{"compound": "ZnCd3Te4", "space_group": "Pm, monoclinic", "system": "neutral Cd vacancy defect (site 3 of 3), 32-atom cell, μ_i = μ_i(pure element)", "method": "r2SCAN+D3(BJ)", "remark": "doubtful: it includes the strain energy of another functional's geometry", "ΔE_f [eV]": 2.91}
{"compound": "Ni3C (11-20)", "space_group": "P6_322, hexagonal", "system": "6.8 Å thick film", "method": "DFT (PBEsol)", "D(E) averaged from about 0.2 eV below to about 0.2 eV above E_F [states/eV per atom]": 0.772}
{"compound": "V2Ti3N4 (0 0 1)", "space_group": "C2/m, monoclinic", "system": "18.6 Å thick film", "method": "DFT (r2SCAN)", "specific surface energy [J m-2]": 2.70}
{"compound": "Sc2YN", "space_group": "R-3m, rhombohedral", "system": "neutral Y-on-Sc antisite, periodic cell with 36 atoms", "method": "DFT (PBEsol)", "average outward movement of the atoms coordinating the defect site [angstrom]": 0.042, "maximum change in position of a host atom [angstrom]": 0.079}
{"compound": "Al5NiPt3", "space_group": "P3m1, trigonal", "method": "DFT (PBEsol)", "average volume per atom [A^3/atom]": 16.6}
{"compound": "Bi2Ag5O6", "space_group": "P-31m, trigonal", "system": "Mn at the Ag position (3-fold site), 1-in-15 replacement", "method": "MS1", "D(E) averaged from about 0.4 eV below to about 0.4 eV above E_F [states/eV per atom]": 0.088, "spin polarization ratio near the Fermi energy [%]": -13.26, "total spin moment per cell [μB]": 2.998, "largest atomic spin magnetic moment [μB]": 2.660}
{"compound": "Ni5InP", "space_group": "P4/mmm", "system": "Sb substituting for P, 1 in 4", "method": "SCAN+rVV10", "remark": "doubtful: it includes the strain energy of another functional's geometry", "ΔE_sub [eV]": 2.37}
{"compound": "Al5Ni2PtCo2", "space_group": "P4mm, tetragonal", "system": "neutral Pt-on-Co antisite (site 2 of 2), periodic cell with 40 atoms", "method": "DFT (r2SCAN)", "average outward movement of the atoms coordinating the defect site [angstrom]": 0.085, "maximum change in position of a host atom [angstrom]": 0.231}
{"compound": "AlMn4Hf", "space_group": "F-43m, cubic", "system": "neutral Al vacancy defect, periodic cell with 24 atoms", "method": "DFT (PBEsol)", "average outward movement of the atoms coordinating the defect site [angstrom]": -0.004, "maximum change in position of a host atom [angstrom]": 0.094}
{"compound": "Cr3KS5", "space_group": "C2/m, monoclinic", "method": "r2SCAN+rVV10", "remark": "not the ground state", "largest atomic spin magnetic moment [μB]": 2.911}
{"compound": "Pt3VSe8", "space_group": "P2/m, monoclinic", "method": "rVV10", "lattice parameter a [angstrom]": 6.564, "b-axis lattice constant [angstrom]": 3.752, "lattice parameter c [angstrom]": 10.63}
{"compound": "AlPt3", "space_group": "P4/mbm, tetragonal", "system": "Ca at the Pt position (site 3 of 3), 1-in-24 replacement", "method": "DFT (r2SCAN)", "remark": "doubtful: the cells may differ in a second way, such as a distortion that only some of them made, so their differences needn't come from the stated change", "average distance from the dopant site to its 12 nearest neighbors [angstrom]": 2.879}
{"compound": "Cr3CoTe8", "space_group": "C2/m", "system": "sheet, 2 layers", "method": "r2SCAN+rVV10", "work function φ [eV]": 5.34}
{"compound": "Sn2Si6C2Ge5P", "space_group": "Cm", "system": "far pair", "method": "mBEEF", "remark": "doubtful: it includes the strain energy of another functional's geometry", "pair interaction energy (negative = attractive) [eV]": 0.371}
{"compound": "HfCu2S3", "space_group": "C2/m, monoclinic", "method": "DFT (r2SCAN)", "average volume per atom [A^3/atom]": 18.5}
{"compound": "Si7C2Ge5", "space_group": "C2, monoclinic", "system": "Ga at the Si position (site 4 of 4), 1-in-21 replacement", "method": "DFT (r2SCAN)", "lattice parameter a [angstrom]": 11.59, "b-axis lattice constant [angstrom]": 5.235, "lattice parameter c [angstrom]": 8.169, "average distance from the dopant site to its 2 nearest neighbors [angstrom]": 2.128, "relative change in volume per atom [%]": 0.693}